Calculated properties

We ran r²SCAN on the Tl impurity in Ag and found that its rate of change of γ$_{SF}$ with solute content is -1.206 mJ/m² per at.%, its stacking-fault energy γ$_{SF}$ of the unalloyed metal is 18.212 mJ/m² and its excess volume per solute atom is 7.466 Å³.
We ran r²SCAN on the Sn impurity in Au and found that its rate of change of γ$_{SF}$ with solute content is -4.846 mJ/m² per at.%, its stacking-fault energy γ$_{SF}$ of the unalloyed metal is 32.428 mJ/m² and its excess volume per solute atom is 5.087 Å³.
When the P impurity in Au is calculated with r²SCAN, the rate of change of γ$_{SF}$ with solute content is -2.998 mJ/m² per at.%, the stacking-fault energy γ$_{SF}$ of the unalloyed metal is 32.428 mJ/m² and the excess volume per solute atom is 2.147 Å³.
When the Cd impurity in Cu is calculated with r²SCAN, the rate of change of γ$_{SF}$ with solute content is -2.861 mJ/m² per at.%, the stacking-fault energy γ$_{SF}$ of the unalloyed metal is 51.074 mJ/m² and the excess volume per solute atom is 8.484 Å³.
When La in Au is calculated with r²SCAN, the rate of change of γ$_{SF}$ with solute content is -4.720 mJ/m² per at.%, the stacking-fault energy γ$_{SF}$ of the unalloyed metal is 32.428 mJ/m² and the excess volume per solute atom is 16.958 Å³.
When the Ru impurity in Cu is calculated with r²SCAN, the rate of change of γ$_{SF}$ with solute content is 1.537 mJ/m² per at.%, the stacking-fault energy γ$_{SF}$ of the unalloyed metal is 51.074 mJ/m² and the excess volume per solute atom is 3.059 Å³.
When K in Cu is calculated with r²SCAN, the rate of change of γ$_{SF}$ with solute content is -4.894 mJ/m² per at.%, the stacking-fault energy γ$_{SF}$ of the unalloyed metal is 51.074 mJ/m² and the excess volume per solute atom is 16.699 Å³.
When the Mn impurity in Cu is calculated with r²SCAN, the rate of change of γ$_{SF}$ with solute content is -0.413 mJ/m² per at.%, the stacking-fault energy γ$_{SF}$ of the unalloyed metal is 51.074 mJ/m² and the excess volume per solute atom is 3.477 Å³.
We ran r²SCAN on the Ga impurity in Cu and found that its rate of change of γ$_{SF}$ with solute content is -4.338 mJ/m² per at.%, its stacking-fault energy γ$_{SF}$ of the unalloyed metal is 51.074 mJ/m² and its excess volume per solute atom is 2.931 Å³.
When Na in Cu is calculated with r²SCAN, the rate of change of γ$_{SF}$ with solute content is -2.788 mJ/m² per at.%, the stacking-fault energy γ$_{SF}$ of the unalloyed metal is 51.074 mJ/m² and the excess volume per solute atom is 7.102 Å³.
We ran r²SCAN on the Ni impurity in Cu and found that its rate of change of γ$_{SF}$ with solute content is 2.340 mJ/m² per at.%, its stacking-fault energy γ$_{SF}$ of the unalloyed metal is 51.074 mJ/m² and its excess volume per solute atom is -1.343 Å³.
When the Zn impurity in Ag is calculated with r²SCAN, the rate of change of γ$_{SF}$ with solute content is -0.376 mJ/m² per at.%, the stacking-fault energy γ$_{SF}$ of the unalloyed metal is 18.212 mJ/m² and the excess volume per solute atom is -3.119 Å³.
We ran r²SCAN on the K impurity in Ru and found that its rate of change of γ$_{SF}$ with solute content is -75.213 mJ/m² per at.%, its stacking-fault energy γ$_{SF}$ of the unalloyed metal is 702.062 mJ/m² and its excess volume per solute atom is 9.027 Å³.
We ran r²SCAN on the Bi impurity in Cu and found that its rate of change of γ$_{SF}$ with solute content is -8.449 mJ/m² per at.%, its stacking-fault energy γ$_{SF}$ of the unalloyed metal is 51.074 mJ/m² and its excess volume per solute atom is 16.299 Å³.
When the Y impurity in Au is calculated with r²SCAN, the rate of change of γ$_{SF}$ with solute content is -2.112 mJ/m² per at.%, the stacking-fault energy γ$_{SF}$ of the unalloyed metal is 32.428 mJ/m² and the excess volume per solute atom is 8.542 Å³.
We ran r²SCAN on the K impurity in Ti and found that its rate of change of γ$_{SF}$ with solute content is -5.789 mJ/m² per at.%, its stacking-fault energy γ$_{SF}$ of the unalloyed metal is 349.498 mJ/m² and its excess volume per solute atom is 12.694 Å³.
When the Ru impurity in Ag is calculated with r²SCAN, the rate of change of γ$_{SF}$ with solute content is 5.154 mJ/m² per at.%, the stacking-fault energy γ$_{SF}$ of the unalloyed metal is 18.212 mJ/m² and the excess volume per solute atom is -2.794 Å³.
We ran r²SCAN on Cd in Au and found that its rate of change of γ$_{SF}$ with solute content is -2.117 mJ/m² per at.%, its stacking-fault energy γ$_{SF}$ of the unalloyed metal is 32.428 mJ/m² and its excess volume per solute atom is 1.862 Å³.
When the Pd impurity in Ti is calculated with r²SCAN, the rate of change of γ$_{SF}$ with solute content is -12.645 mJ/m² per at.%, the stacking-fault energy γ$_{SF}$ of the unalloyed metal is 349.498 mJ/m² and the excess volume per solute atom is -4.194 Å³.
When K in Au is calculated with r²SCAN, the rate of change of γ$_{SF}$ with solute content is -3.348 mJ/m² per at.%, the stacking-fault energy γ$_{SF}$ of the unalloyed metal is 32.428 mJ/m² and the excess volume per solute atom is 11.055 Å³.
We ran r²SCAN on the P impurity in Ru and found that its rate of change of γ$_{SF}$ with solute content is -47.638 mJ/m² per at.%, its stacking-fault energy γ$_{SF}$ of the unalloyed metal is 702.062 mJ/m² and its excess volume per solute atom is -1.384 Å³.
When the Mo impurity in Ag is calculated with r²SCAN, the rate of change of γ$_{SF}$ with solute content is 0.958 mJ/m² per at.%, the stacking-fault energy γ$_{SF}$ of the unalloyed metal is 18.212 mJ/m² and the excess volume per solute atom is 1.727 Å³.
When the Sn impurity in Ti is calculated with r²SCAN, the rate of change of γ$_{SF}$ with solute content is -29.956 mJ/m² per at.%, the stacking-fault energy γ$_{SF}$ of the unalloyed metal is 349.498 mJ/m² and the excess volume per solute atom is 3.405 Å³.